| Formula | Symmetry | Theory | Calculated band gap [eV] |
|---|---|---|---|
| monoclinic Ga5AlN6 | No. 8 | HSE06@PBE | 3.31 |